Calculated properties

4H-SiC [No. 186], Fe in an interstitial position
functional: DD-RSH-CAM
remark: a lower state may be missing; a further charge may be stable; this method missed its lab check
highest stable charge: 2 e
lowest stable charge: -1 e

HfZrO<sub>4</sub> [No. 4], F dopant on an O site, ordered alloy, substitution at a 2a site surrounded by 2 zirconium, 1 hafnium and 1 oxygen atoms, on average 2.21 Å away
functional: DFT-HSE06
remark: this method missed its lab check
highest stable charge: 1 e